Computed values

1. TiMoTe₂S₂ in #166: r2SCAN+rVV10 bulk elastic modulus 41 GPa
2. LiCa₂ICl₄ in #2: r2SCAN+rVV10 bulk elastic modulus 16 GPa
3. CsKAgPO4 in Pnma: r2SCAN bulk elastic modulus 39 GPa
4. Zn₃Ga₂Al₄Se₁₂ in #5: r2SCAN+rVV10 bulk elastic modulus 47 GPa
5. CdZnIn₄Se₄S₄ in #216: r2SCAN+rVV10 bulk elastic modulus 72 GPa
6. SrCa₃LuYHf₈Cu₃Te₆ in #139: PBEsol bulk elastic modulus 66 GPa
7. CsSiF₅ in #5: r2SCAN+rVV10 bulk elastic modulus 11 GPa
8. ThZr₂O₆ in #12: r2SCAN bulk elastic modulus 142 GPa
9. Na₃Sr₂TaO₆ in #70: r2SCAN bulk elastic modulus 88 GPa
10. Hf₄Si₃As₅ in #25: r2SCAN bulk elastic modulus 129 GPa
11. Y2Co2O7 in Fd-3m: r2SCAN bulk elastic modulus 210 GPa
12. Ca₁₅Hf₂Ti₁₃Tc₂O₄₈ in #1: r2SCAN bulk elastic modulus 167 GPa
13. Ca₃TeO₆ in #148: PBEsol bulk elastic modulus 108 GPa
14. TlBaMg₂VO₄(PO₄)₂ in #147: r2SCAN+rVV10 bulk elastic modulus 67 GPa
15. KMn₂FeO₆ in #12: r2SCAN+U bulk elastic modulus 66 GPa
16. CaScHf2ON3 in P4/nmm: r2SCAN bulk elastic modulus 203 GPa